First-principles data

HSE06 predicts that the (110) facet of tetragonal BeAl<sub>2</sub>SiN<sub>4</sub> (space group I-42m, No. 121) (BeSiN<sub>2</sub> termination above Al<sub>2</sub>N<sub>2</sub>, from the bulk band edges) has an ionisation energy of 7.82 eV.
HSE06 gives the (001) surface of Cu2InGaTe4 (space group I-4) (ending in half a plane of CuIn over 2 Te, from the bulk band edges) an ionisation energy of 4.78 eV.